Calculations on the (10-12) surface of Ti2SiN (space group P63/mmc) with DFT-r2SCAN yield a surface formation energy of 2.14 J m-2.

With r2SCAN+D4, we obtain for TiSeCl (space group #62) a shear elastic modulus of 17 GPa and an elastic modulus of 43 GPa.

With DFT-r2SCAN, we obtain for Ru3Si (space group Fm-3m) a V/N of 13.5 Å^3/atom.

With DFT-r2SCAN, we obtain for La3Mg2Ga9 (space group #71) a total magnetic moment per atom of 0.00 μB/atom.

Calculations on the (10-10) facet of HP-bismuth oxide with r2SCAN+rVV10 yield an E_vac − E_VBM of 5.55 eV.

Calculations on the (010) surface of ThFe2Al10 (space group Cmcm) with DFT-r2SCAN yield a surface formation energy of 1.33 J m-2.

Calculations on CaZrAs2 (space group R-3m) with r2SCAN+rVV10 yield an E_f of -1.42 eV/atom.

Calculations on CsErCdTe3 (space group #63) with DFT-r2SCAN yield a theoretical density of 5.81 g/cc and a decomposition energy ΔEd (compound minus competing phases) of -16 meV/atom. Experiment gives it a density of 6.016 g/cm³ (orthorhombic, X-ray density).

With DFT-r2SCAN, we obtain for ZrTi3As4 (space group #156) a total magnetic moment per atom of 0.00 μB/atom.

With r2SCAN+U, we obtain for cordylite-(Ce) NaBaCe2(CO3)4F a shear elastic modulus of 35 GPa and an elastic modulus of 91 GPa.

With DFT-r2SCAN, we obtain for NaMn3S6 (space group #164) an E_f of -0.88 eV/atom.

Calculations on manganese orthotellurate (space group #148) with r2SCAN with the gap of HSE06, with independent particles yield an extinction coefficient κ of the film at a wavelength of 248 nm of 0.19 and a refractive index n of the film at 248 nm of 2.20.